a Si vacancy near the interface of pseudomorphic Si0.5Ge0.5 on Si(001), 3.4 Å into the Si from interface 1, at a site bonded to 4 Si by TASK (remark: one site in one model; shallow levels aren't counted; the defect moves or rebonds away from this site) -> preferred charge state in the p-type limit (Fermi level at the Si₀.₅Ge₀.₅ VBM) 0.00 e, q (EF at Si₀.₅Ge₀.₅ CBM) -2 e